{"compound": "Zr10Ga2Cd3In", "space_group": "Fmm2", "method": "r²SCAN", "formation energy from the elements [eV/atom]": -0.28}
{"compound": "Ga2Al5P5As2", "space_group": "Cm", "method": "LDA", "remark": "doubtful: it includes the strain energy of another functional's geometry", "formation energy from the elements [eV/atom]": -0.51}
{"compound": "MgSc3Ru2", "space_group": "P4/mmm", "method": "PBEsol", "formation energy from the elements [eV/atom]": -0.44}
{"compound": "CaSn2S4", "space_group": "Ama2", "method": "WC", "remark": "doubtful: it includes the strain energy of another functional's geometry", "formation energy from the elements [eV/atom]": -0.95}